Computed values

[PBEsol] F solute atom at the Σ3 (112) symmetric tilt grain boundary about [1-10] in fcc Cu, areal solute density 1/0.63 nm⁻² (remark: only its sign in r2SCAN was checked against measurements): Rice-Wang change in the work of separation per solute atom (negative if embrittling) (solute left where the cleavage finds it) = -1.79 eV